Calculated properties

ωB97M-V/SMD//B3LYP-D4 gives Si(OH)F₂-OH + H2O (H₃PO₄-assisted) in water, Si-O bond cleavage (microsolvated by 3 extra waters, 1 mol/L etchant, associative route) (remark: this method missed its lab check) a ΔG of TS1 for Si-O bond formation at 25 °C with respect to the separate reactants of 38.1 kJ/mol, a free energy of intermediate 1 (adduct) at 25 °C with respect to the separated reactants of 34.8 kJ/mol, a G_rel of the 2nd TS (H transfer, 25 °C, reference: reactants at infinite separation) of 39.9 kJ/mol, a Gibbs energy ΔG at 25 °C of the third intermediate (an adduct) referenced to infinitely separated reactants of 27.8 kJ/mol, a relative Gibbs energy of TS4 (Si-O bond breaking, 25 °C, separated reactants set to zero) of 30.2 kJ/mol and a relative free energy of the product complex (PC) at 25 °C, with the sum of the isolated reactants set to zero of 11.8 kJ/mol.

ωB97M-V/C-PCM//B3LYP-D4 predicts that the aqueous oxidation of the Si-Sb bond of SiF3-SbH2 (a cluster model of antimony-doped silicon) by HO2⁻ (3 further explicit waters, etchant at 1 mol/L, multistep oxidation) (remark: this method missed its lab check; no saddle was found, so a constrained structure stands in for it) has a ΔG of TS1 for Si-O bond formation at 25 °C with respect to the separate reactants of 22.9 kJ/mol.

LC-ωPBE-D3(BJ)/SMD//B3LYP-D4 gives the aqueous cleavage of the Ge-Ge bond of GeH3-GeH3 (a cluster model of germanium) by NH2O⁻ (3 further explicit waters, etchant at 1 mol/L, direct path with no adduct) (remark: this method missed its lab check; the vibrations don't confirm a saddle) a Gibbs energy at 25 °C of transition state 1 (Ge–O formation with Ge–Ge scission) with respect to the infinitely separated reactants of 105.7 kJ/mol.

r²SCAN-D4/SMD//B3LYP-D4 gives the aqueous cleavage of the Si-O bond of SiH2(SiH3)-OH (a cluster model of silicon) by acid hydrolysis with H3O⁺ (microsolvated by 3 extra waters, 1 mol/L etchant, associative route) (remark: this method missed its lab check; in ωB97M-V/SMD it lies below a neighboring minimum, so is no barrier from that side; probably too high, as the hydronium must stay beside the bond) a Gibbs energy of activation for TS1 measured from the separated reactants (Si-O formation and H transfer, 25 °C) of 37.5 kJ/mol and a free energy of the second transition state (Si–O bond breaking and hydrogen transfer) with respect to the isolated reactants at 25 °C of 44.6 kJ/mol.